Calculated properties

aqueous-phase oxidation of the Ge-H bond in the GeH2(GeH3)-H cluster model of Ge by the HO2⁻ anion, 3 further explicit waters, etchant at 1 mol/L, one-step oxidation
functional: ωB97M-V/C-PCM//B3LYP-D4
remark: this method missed its lab check; B3LYP-D4 and ωB97M-V disagree, so the saddle may be misplaced; probably too high, as this functional overestimates saddles with a long O-O bond; ωB97M-V's barriers for Ge and SiGe are far above those from measured etch rates
largest free energy barrier at 25 °C measured from the reactants or any preceding minimum: 152.5 kJ/mol
base-10 logarithm of the per-bond Eyring rate in s⁻¹ at 25 °C and an etchant concentration of 1 mol L⁻¹: -13.9

the aqueous oxidation of the Ge-Si bond of GeH2(OH)-SiH3 (a cluster model of SiGe) by HO2⁻, 3 further explicit waters, etchant at 1 mol/L, multistep oxidation
functional: r2SCAN-D4/SMD//B3LYP-D4
remark: this method missed its lab check; ωB97M-V's barriers for Ge and SiGe are far above those from measured etch rates
largest free energy barrier at 25 °C measured from the reactants or any preceding minimum: 20.2 kJ/mol
base-10 logarithm of the per-bond Eyring rate in s⁻¹ at 25 °C and an etchant concentration of 1 mol L⁻¹: 9.3

Si–O bond cleavage in the silicon oxynitride cluster model SiF3-OSi(NH2)3 by HF in aqueous solution, 3 further explicit waters, etchant at 1 mol/L, an alternative to the lowest path found, associative path
functional: LC-ωPBE-D3(BJ)/SMD//B3LYP-D4
remark: this method missed its lab check
largest free energy barrier at 25 °C measured from the reactants or any preceding minimum: 41.9 kJ/mol

aqueous cleavage of the Si-N bond of Si(SiH3)(NH2)2-NHSiH3 (a cluster model of silicon-rich nitride) by HF, 3 further explicit waters, etchant at 1 mol/L, a second alternative to the lowest path found, associative path
functional: r2SCAN-D4/SMD//B3LYP-D4
remark: this method missed its lab check; ωB97M-V's Si-N barriers are far below those from measured etch rates
largest free energy barrier at 25 °C measured from the reactants or any preceding minimum: 80.0 kJ/mol